amorphous In-Ga mixed oxide with a molar In-to-Ga ratio of 1:2, O atom (bonded to 3 Ga; 2.91 Å from the defect) at an O vacancy (charge 0; the missing O was bonded to 3 Ga; nearest metals Ga at 1.6 Å, Ga at 1.7 Å, Ga at 2.3 Å, Ga at 2.9 Å and Ga at 3.1 Å) by r2SCAN meta-GGA (remark: not checked against measurements; a learned potential made the glass; with the core hole its sign may differ) -> initial-state O 1s binding-energy shift (relative to its element's mean in the defect-free film) 0.38 eV, initial-state O 1s binding-energy shift (relative to the same atom without the defect) 0.18 eV
amorphous In-Ga mixed oxide with a molar In-to-Ga ratio of 2:1, O atom (bonded to 3 In and 1 Ga; 2.99 Å from the defect) at interstitial H (charge -1; as a hydroxyl; nearest metals In at 2.4 Å, Ga at 2.4 Å, In at 2.6 Å, In at 2.6 Å and In at 3.1 Å) by r2SCAN meta-GGA (remark: not checked against measurements; a learned potential made the glass; metals trap two of the electrons, and in HSE06 such forms are almost never as stable as charge +1; includes a lasting rearrangement of the glass; without the cell's charged background, about 0.2 eV higher per unit of positive charge; with the core hole its sign may differ) -> initial-state O 1s binding-energy shift (relative to its element's mean in the defect-free film) -0.24 eV, initial-state O 1s binding-energy shift (relative to the same atom without the defect) -0.03 eV
amorphous In-Zn mixed oxide with a molar In-to-Zn ratio of 1:3, O atom (bonded to 1 In and 3 Zn; 3.09 Å from the defect) at an O vacancy (charge 0; the missing O was bonded to 4 Zn; nearest metals Zn at 1.6 Å, Zn at 1.8 Å, Zn at 1.9 Å, Zn at 2.1 Å and Zn at 3.5 Å) by r2SCAN meta-GGA (remark: not checked against measurements; a learned potential made the glass; with the core hole its sign may differ) -> initial-state O 1s binding-energy shift (relative to its element's mean in the defect-free film) 0.03 eV, initial-state O 1s binding-energy shift (relative to the same atom without the defect) 0.46 eV
amorphous In-Zn oxide (In:Zn = 5:1), O atom (bonded to 2 In and 1 Zn; to 3 In and 1 Zn without the defect; 2.92 Å from the defect) at interstitial H (charge -1; as H on metal; nearest metals Zn at 1.7 Å, In at 2.2 Å, In at 2.4 Å, Zn at 3.1 Å and In at 3.1 Å) by r2SCAN meta-GGA (remark: not checked against measurements; a learned potential made the glass; usually not the lowest form at this charge; includes a lasting rearrangement of the glass; without the cell's charged background, about 0.2 eV higher per unit of positive charge; with the core hole its sign may differ) -> initial-state O 1s binding-energy shift (relative to its element's mean in the defect-free film) 0.06 eV, initial-state O 1s binding-energy shift (relative to the same atom without the defect) -0.12 eV
amorphous indium gallium zinc oxide with an atomic ratio of In:Ga:Zn = 3:1:1, O atom (bonded to 3 In; 2.74 Å from the defect) at an O vacancy holding one H (charge -1; as H on metal; the missing O was bonded to 2 In and 2 Zn; nearest metals Zn at 1.7 Å, In at 1.9 Å, Zn at 2.2 Å, In at 2.4 Å and Zn at 3.3 Å) by r2SCAN meta-GGA (remark: not checked against measurements; a learned potential made the glass; it may ionize in a larger cell; metals trap two of the electrons, and in HSE06 such forms are almost never as stable as charge +1; without the cell's charged background, about 0.2 eV higher per unit of positive charge; with the core hole its sign may differ) -> initial-state O 1s binding-energy shift (relative to its element's mean in the defect-free film) -0.19 eV, initial-state O 1s binding-energy shift (relative to the same atom without the defect) -0.17 eV
amorphous indium gallium zinc oxide with an atomic ratio of In:Ga:Zn = 5:1:6, O atom (bonded to 1 In, 1 Ga and 1 Zn; 2.90 Å from the defect) at an O vacancy holding one H (charge -1; as H on metal; the missing O was bonded to 2 In and 1 Ga; nearest metals Ga at 1.6 Å, In at 1.7 Å, In at 2.4 Å, Zn at 3.3 Å and Zn at 3.7 Å) by r2SCAN meta-GGA (remark: not checked against measurements; a learned potential made the glass; it may ionize in a larger cell; metals trap two of the electrons, and in HSE06 such forms are almost never as stable as charge +1; without the cell's charged background, about 0.2 eV higher per unit of positive charge; with the core hole its sign may differ) -> initial-state O 1s binding-energy shift (relative to its element's mean in the defect-free film) -0.14 eV, initial-state O 1s binding-energy shift (relative to the same atom without the defect) 0.10 eV
amorphous In-Ga-Zn oxide (In:Ga:Zn = 3:2:1), O atom (bonded to 1 In, 1 Ga and 1 Zn; 2.31 Å from the defect) at an O vacancy holding two H (charge +2; as one H on metal and a hydroxyl; the missing O was bonded to 2 In and 1 Ga; nearest metals In at 2.0 Å, In at 2.1 Å, Ga at 2.8 Å, Ga at 3.0 Å and Ga at 3.4 Å) by r2SCAN meta-GGA (remark: not checked against measurements; a learned potential made the glass; without the cell's charged background, about 0.2 eV higher per unit of positive charge; with the core hole its sign may differ) -> initial-state O 1s binding-energy shift (relative to its element's mean in the defect-free film) 0.26 eV, initial-state O 1s binding-energy shift (relative to the same atom without the defect) 0.24 eV
amorphous In-Ga-Zn oxide (In:Ga:Zn = 2:3:1), O atom (bonded to 3 Ga; 3.87 Å from the defect) at interstitial H (charge -1; as a hydroxyl; nearest metals Ga at 2.3 Å, Zn at 2.5 Å, Zn at 2.8 Å, Ga at 2.9 Å and In at 2.9 Å) by r2SCAN meta-GGA (remark: not checked against measurements; a learned potential made the glass; it may ionize in a larger cell; metals trap two of the electrons, and in HSE06 such forms are almost never as stable as charge +1; without the cell's charged background, about 0.2 eV higher per unit of positive charge; with the core hole its sign may differ) -> initial-state O 1s binding-energy shift (relative to its element's mean in the defect-free film) 0.43 eV, initial-state O 1s binding-energy shift (relative to the same atom without the defect) 0.19 eV
amorphous InGaZnO4 of low density (4.75 g/cm³), O atom (bonded to 2 In and 2 Zn; 2.48 Å from the defect) at an O vacancy holding two H (charge 0; as two H on metals; the missing O was bonded to 1 In and 3 Zn; nearest metals Zn at 1.8 Å, In at 1.9 Å, Zn at 2.0 Å, Zn at 3.2 Å and Zn at 3.2 Å) by r2SCAN meta-GGA (remark: not checked against measurements; a learned potential made the glass; includes a lasting rearrangement of the glass; with the core hole its sign may differ) -> initial-state O 1s binding-energy shift (relative to its element's mean in the defect-free film) 0.12 eV, initial-state O 1s binding-energy shift (relative to the same atom without the defect) 0.33 eV
Ga2O3 with an amorphous structure, O atom (bonded to 3 Ga; 3.38 Å from the defect) at an O vacancy holding two H (charge 0; as two H on metals; the missing O was bonded to 3 Ga; nearest metals Ga at 1.6 Å, Ga at 2.0 Å, Ga at 2.1 Å, Ga at 3.0 Å and Ga at 3.6 Å) by r2SCAN meta-GGA (remark: not checked against measurements; a learned potential made the glass; with the core hole its sign may differ) -> initial-state O 1s binding-energy shift (relative to its element's mean in the defect-free film) 0.25 eV, initial-state O 1s binding-energy shift (relative to the same atom without the defect) 0.12 eV
amorphous In-Zn mixed oxide with a molar In-to-Zn ratio of 1:5, O atom (neighbours Zn at 1.91 Å (which has 4 O), Zn at 1.93 Å (4 O), In at 2.02 Å (5 O)), defect-free quenched configuration #6 by r2SCAN meta-GGA (remark: not checked against measurements; a learned potential made the glass) -> initial-state O 1s binding-energy shift (relative to its element's mean in the defect-free film) -0.61 eV
amorphous In-Ga-Zn oxide (In:Ga:Zn = 1:3:6), O atom (bonded to 1 In, 1 Ga and 1 Zn; 2.54 Å from the defect) at interstitial H (charge -1; as a hydroxyl; nearest metals Zn at 2.3 Å, Zn at 2.5 Å, Ga at 2.6 Å, Ga at 2.6 Å and Zn at 2.7 Å) by r2SCAN meta-GGA (remark: not checked against measurements; a learned potential made the glass; it may ionize in a larger cell; metals trap two of the electrons, and in HSE06 such forms are almost never as stable as charge +1; without the cell's charged background, about 0.2 eV higher per unit of positive charge; with the core hole its sign may differ) -> initial-state O 1s binding-energy shift (relative to its element's mean in the defect-free film) -0.10 eV, initial-state O 1s binding-energy shift (relative to the same atom without the defect) -0.01 eV
amorphous In-Ga-Zn oxide (In:Ga:Zn = 10:1:1), O atom (bonded to 3 In; 3.05 Å from the defect) at interstitial H (charge +1; as a hydroxyl; nearest metals Zn at 2.5 Å, In at 2.8 Å, In at 2.9 Å, In at 3.0 Å and In at 3.0 Å) by r2SCAN meta-GGA (remark: not checked against measurements; a learned potential made the glass; the structure isn't a minimum in HSE06; includes a lasting rearrangement of the glass; without the cell's charged background, about 0.2 eV higher per unit of positive charge; with the core hole its sign may differ) -> initial-state O 1s binding-energy shift (relative to its element's mean in the defect-free film) -0.01 eV, initial-state O 1s binding-energy shift (relative to the same atom without the defect) 0.11 eV
amorphous Ga-Zn mixed oxide with a molar Ga-to-Zn ratio of 1:5, O atom (bonded to 3 Zn; to 1 Ga and 3 Zn without the defect; 1.56 Å from the defect) at interstitial H (charge +1; as a hydroxyl; nearest metals Zn at 2.4 Å, Zn at 2.5 Å, Zn at 2.5 Å, Zn at 2.6 Å and Zn at 2.8 Å) by r2SCAN meta-GGA (remark: not checked against measurements; a learned potential made the glass; includes a lasting rearrangement of the glass; without the cell's charged background, about 0.2 eV higher per unit of positive charge; with the core hole its sign may differ) -> initial-state O 1s binding-energy shift (relative to its element's mean in the defect-free film) -0.41 eV, initial-state O 1s binding-energy shift (relative to the same atom without the defect) -0.03 eV
In2O3 with an amorphous structure, O atom (bonded to 4 In; 3.22 Å from the defect) at an O vacancy holding two H (charge +2; as one H on metal and a hydroxyl; the missing O was bonded to 3 In; nearest metals In at 2.2 Å, In at 2.3 Å, In at 2.4 Å, In at 3.2 Å and In at 3.2 Å) by r2SCAN meta-GGA (remark: not checked against measurements; a learned potential made the glass; without the cell's charged background, about 0.2 eV higher per unit of positive charge; with the core hole its sign may differ) -> initial-state O 1s binding-energy shift (relative to its element's mean in the defect-free film) 0.31 eV, initial-state O 1s binding-energy shift (relative to the same atom without the defect) 0.17 eV
amorphous indium gallium zinc oxide with an atomic ratio of In:Ga:Zn = 2:1:1, O atom (bonded to 1 In and 2 Ga; 2.70 Å from the defect) at an O vacancy holding one H (charge +1; as H on metal; the missing O was bonded to 3 In; nearest metals In at 1.9 Å, In at 2.1 Å, In at 2.3 Å, In at 3.1 Å and Ga at 3.3 Å) by r2SCAN meta-GGA (remark: not checked against measurements; a learned potential made the glass; without the cell's charged background, about 0.2 eV higher per unit of positive charge; with the core hole its sign may differ) -> initial-state O 1s binding-energy shift (relative to its element's mean in the defect-free film) 0.20 eV, initial-state O 1s binding-energy shift (relative to the same atom without the defect) 0.21 eV
amorphous Ga-Zn mixed oxide with a molar Ga-to-Zn ratio of 2:1, O atom (bonded to 2 Ga; 3.48 Å from the defect) at interstitial H (charge -1; as a hydroxyl; nearest metals Ga at 2.5 Å, Ga at 2.5 Å, Ga at 2.6 Å, Ga at 3.0 Å and Ga at 3.1 Å) by r2SCAN meta-GGA (remark: not checked against measurements; a learned potential made the glass; metals trap two of the electrons; includes a lasting rearrangement of the glass; without the cell's charged background, about 0.2 eV higher per unit of positive charge; with the core hole its sign may differ) -> initial-state O 1s binding-energy shift (relative to its element's mean in the defect-free film) -0.50 eV, initial-state O 1s binding-energy shift (relative to the same atom without the defect) -0.02 eV
amorphous indium gallium zinc oxide with an atomic ratio of In:Ga:Zn = 1:4:1, O atom (bonded to 1 In and 2 Ga; 2.98 Å from the defect) at an O vacancy holding one H (charge +1; as H on metal; the missing O was bonded to 1 In, 1 Ga and 1 Zn; nearest metals Ga at 1.9 Å, In at 2.2 Å, Zn at 2.2 Å, Ga at 3.4 Å and Ga at 3.6 Å) by r2SCAN meta-GGA (remark: not checked against measurements; a learned potential made the glass; without the cell's charged background, about 0.2 eV higher per unit of positive charge; with the core hole its sign may differ) -> initial-state O 1s binding-energy shift (relative to its element's mean in the defect-free film) -0.06 eV, initial-state O 1s binding-energy shift (relative to the same atom without the defect) 0.10 eV
amorphous In-Zn mixed oxide with a molar In-to-Zn ratio of 2:1, O atom (neighbours Zn at 1.95 Å (which has 5 O), In at 2.10 Å (6 O), In at 2.20 Å (5 O), In at 2.36 Å (6 O); 2.47 Å from the defect) at interstitial H (charge -1; as H on metal; nearest metals Zn at 2.0 Å, In at 2.0 Å, Zn at 2.0 Å, Zn at 2.3 Å and Zn at 3.1 Å) by r2SCAN meta-GGA (remark: not checked against measurements; a learned potential made the glass; it may ionize in a larger cell; usually not the lowest form at this charge; without the cell's charged background, about 0.2 eV higher per unit of positive charge; with the core hole its sign may differ) -> initial-state O 1s binding-energy shift (relative to its element's mean in the defect-free film) -0.35 eV, initial-state O 1s binding-energy shift (relative to the same atom without the defect) -0.32 eV
amorphous indium gallium zinc oxide with an atomic ratio of In:Ga:Zn = 3:1:2, O atom (bonded to 1 In, 1 Ga and 2 Zn; 3.44 Å from the defect) at an O vacancy (charge 0; the missing O was bonded to 3 In and 1 Ga; nearest metals In at 1.9 Å, In at 2.1 Å, In at 2.3 Å, Ga at 2.9 Å and Zn at 3.3 Å) by r2SCAN meta-GGA (remark: not checked against measurements; a learned potential made the glass; with the core hole its sign may differ) -> initial-state O 1s binding-energy shift (relative to its element's mean in the defect-free film) 0.60 eV, initial-state O 1s binding-energy shift (relative to the same atom without the defect) 0.02 eV
amorphous Ga-Zn mixed oxide with a molar Ga-to-Zn ratio of 5:1, O atom (bonded to 3 Ga; 2.99 Å from the defect) (the higher in shift of 2 such) at interstitial H (charge -1; as H on metal; nearest metals Ga at 1.6 Å, Zn at 1.9 Å, Ga at 3.0 Å, Ga at 3.2 Å and Ga at 3.2 Å) by r2SCAN meta-GGA (remark: not checked against measurements; a learned potential made the glass; usually not the lowest form at this charge; without the cell's charged background, about 0.2 eV higher per unit of positive charge; with the core hole its sign may differ) -> initial-state O 1s binding-energy shift (relative to its element's mean in the defect-free film) 0.27 eV, initial-state O 1s binding-energy shift (relative to the same atom without the defect) 0.06 eV
amorphous In-Ga mixed oxide with a molar In-to-Ga ratio of 1:1, O atom (bonded to 1 In and 2 Ga; 3.26 Å from the defect) at an O vacancy (charge 0; the missing O was bonded to 3 In and 1 Ga; nearest metals In at 1.7 Å, In at 2.0 Å, In at 2.4 Å, Ga at 2.4 Å and Ga at 3.4 Å) by r2SCAN meta-GGA (remark: not checked against measurements; a learned potential made the glass; with the core hole its sign may differ) -> initial-state O 1s binding-energy shift (relative to its element's mean in the defect-free film) -0.68 eV, initial-state O 1s binding-energy shift (relative to the same atom without the defect) -0.22 eV
amorphous In-Zn mixed oxide with a molar In-to-Zn ratio of 1:1, O atom (bonded to 4 In; 2.95 Å from the defect) at interstitial H (charge -1; as H on metal; nearest metals In at 1.9 Å, Zn at 2.0 Å, In at 2.2 Å, In at 3.0 Å and In at 3.4 Å) by r2SCAN meta-GGA (remark: not checked against measurements; a learned potential made the glass; usually not the lowest form at this charge; includes a lasting rearrangement of the glass; without the cell's charged background, about 0.2 eV higher per unit of positive charge; with the core hole its sign may differ) -> initial-state O 1s binding-energy shift (relative to its element's mean in the defect-free film) -0.07 eV, initial-state O 1s binding-energy shift (relative to the same atom without the defect) -0.20 eV
amorphous In-Ga-Zn oxide (In:Ga:Zn = 1:1:4), O atom (bonded to 2 In, 1 Ga and 1 Zn; 3.93 Å from the defect) at an O vacancy holding one H (charge -1; as H on metal; the missing O was bonded to 1 In and 2 Zn; nearest metals Zn at 1.6 Å, Zn at 1.8 Å, In at 1.8 Å, Zn at 2.8 Å and In at 2.9 Å) by r2SCAN meta-GGA (remark: not checked against measurements; a learned potential made the glass; metals trap two of the electrons, and in HSE06 such forms are almost never as stable as charge +1; without the cell's charged background, about 0.2 eV higher per unit of positive charge; with the core hole its sign may differ) -> initial-state O 1s binding-energy shift (relative to its element's mean in the defect-free film) 0.01 eV, initial-state O 1s binding-energy shift (relative to the same atom without the defect) 0.00 eV